First-principles data

Formula & Symmetry & Case & Theory & Remark & Result \\
\hline
ZnSe & No. 216 & interstitial lithium at an intrinsic stacking fault on the (111) plane, charge +1 & HSE06 on r²SCAN geometries & not checked against measurements & segregation energy (on the lowest site in the fault, negative if bound, from the side of the polar fault on which the guest's energy is lower) 0.022 eV; segregation energy (on the lowest site near the fault, negative if bound, from the side of the polar fault on which the guest's energy is lower) 0.007 eV \\
SiC & No. 186 & Ga_Si at a single Shockley stacking fault (1SSF) of type (3,1) on (0001), 4H polytype, Zhdanov numbers counted towards the Si face, charge -1 & PBEsol on rescaled r²SCAN geometries (VASP) & not checked against measurements; uncertain by about 0.005 eV from the potential step across the fault & segregation energy (on the site nearest the fault plane, negative if bound, from the bulk's hexagonal site, from the side of the polar fault on which the guest's energy is lower) 0.018 eV; segregation energy (on the lowest site near the fault, negative if bound, from the bulk's hexagonal site, from the side of the polar fault on which the guest's energy is lower) -0.060 eV \\